MoSeTe (space group P-6m2), neutral Te on the Mo site (next to 6 Se), 24-atom cell, μ_i = μ_i(pure element); r2SCAN+rVV10 (remark: doubtful: it includes the strain energy of another functional's geometry); defect formation enthalpy ΔH_f: 4.81 eV
(110) In surface (space group Im-3m), 10.5 Å thick film; PBEsol (remark: doubtful); density of states N(E) averaged over approximately E_F ± 0.2 eV: 0.464 states/eV per atom
W3MoS7Te (space group Cm); WC (remark: doubtful: it includes the strain energy of another functional's geometry); ΔE_f: -0.82 eV atom⁻¹
orthorhombic OsB2 (space group Pmmn); PET-MAD-S 1.6 (machine-learned potential); ΔE_f: -0.26 eV atom⁻¹